Calculations on a (1 0 0)-oriented K2NiF4-type Ca2O4Si surface (8.9 Å slab) with HSE06 yield a theoretical E_g (direct) of 4.361 eV.